* Sc-doped, O-deficient tetragonal ZrO2 (P42/nmc) with Sc on 12.5% of cation sites and compensating vacancies on 3.12% of O sites, ε_xx = ε_yy = +2% referred to the polar phase's (001) plane, this phase's own lowest-energy orientation, one SQS realization, Zr28Sc4O62: r²SCAN+rVV10 (remark: the tetragonal cell is distorted, and is tetragonal only on average) average Bader charge of Sc 2.10 e, average Bader charge of Zr 2.67 e, average Bader charge of O -1.34 e
* Sc-Mo co-doped m-ZrO2 (P21/c), 12.5 cat% Sc and 6.25 cat% Mo, cell and ions relaxed to zero stress, single Zr26Sc4Mo2O64 SQS cell: r²SCAN+rVV10 average Bader charge of Sc 2.12 e, average Bader charge of Zr 2.68 e, average Bader charge of Mo 2.84 e, average Bader charge of O -1.31 e